LAK on r2SCAN geometries run on amorphous 2:1:3 indium-gallium-zinc oxide, In atom (with a share of the trapped electrons; neighbours O at 2.15, 2.22, 2.23 and 2.39 Å; nearest metal Zn at 2.69 Å; 3.71 Å from the defect) at an O vacancy (charge 0; the missing O was bonded to 3 In and 1 Zn; nearest metals In at 2.2 Å, In at 2.3 Å, Zn at 2.4 Å, Zn at 3.2 Å and Zn at 3.2 Å) (remark: such values missed their lab check, which had only other elements; a learned potential made the glass; it may ionize in a larger cell; includes a lasting rearrangement of the glass) finished: ¹¹⁵In NQCC (C_Q) = -257 MHz, EFG asymmetry parameter η = 0.65
LAK on r2SCAN geometries run on amorphous In-Zn oxide (In:Zn = 2:1), In atom (bonded to 5 O; 3.73 Å from the defect) at interstitial H (charge +1; as a hydroxyl; nearest metals Zn at 2.4 Å, Zn at 2.5 Å, In at 2.6 Å, Zn at 2.6 Å and Zn at 3.0 Å) (remark: such values missed their lab check, which had only other elements; a learned potential made the glass) finished: ¹¹⁵In NQCC (C_Q) = 290 MHz